When the surface reaction CH3C(O)2CHC(CH2)O(ads) + O(ads) → CH3C(O)2CC(CH2)O(ads) + OH(ads) on Rh(211) is calculated with RPBE//rev-vdW-DF2, the activation barrier with respect to the separately adsorbed reactants is 1.80 eV.
When the reaction MoBr2* + H* → MoBr* + HBr* on Mo(321) is calculated with r²SCAN+rVV10//rev-vdW-DF2 (remark: the same calculation in rev-vdW-DF2 missed its lab check; the path may rise further; only an estimate, as no saddle converged), the activation barrier with respect to the separately adsorbed reactants is 3.25 eV.
We ran r²SCAN+rVV10//rev-vdW-DF2 on the reaction Ru(dmpd)* + H* → Ru* + Hdmpd* on Ru(10-11) (Hdmpd: 2,4-dimethyl-1,3-pentadiene, dmpd: 2,4-dimethylpentadienyl) (remark: the same calculation in rev-vdW-DF2 missed its lab check; close to its periodic image, so may depend on the cell's size; the saddle is only one stage's, and another may be higher; DFT didn't follow the whole path; an earlier saddle may be higher) and found that its activation barrier with respect to the separately adsorbed reactants is 1.52 eV.
We ran optB88-vdW//rev-vdW-DF2 on the surface reaction CHCHCHCHCH(ads) + O(ads) → CHCHCHCHC(ads) + OH(ads) on Ir(111) (remark: the same calculation in rev-vdW-DF2 missed its lab check) and found that its activation barrier with respect to the separately adsorbed reactants is 1.46 eV.
When the reaction TiCpCl3* + H* → TiCl3* + CpH* on Si-terminated C49-TiSi2(021) (axes a < c < b) is calculated with r²SCAN+rVV10//rev-vdW-DF2 (remark: the same calculation in rev-vdW-DF2 missed its lab check; only an estimate, as no saddle converged), the activation barrier with respect to the separately adsorbed reactants is 1.71 eV.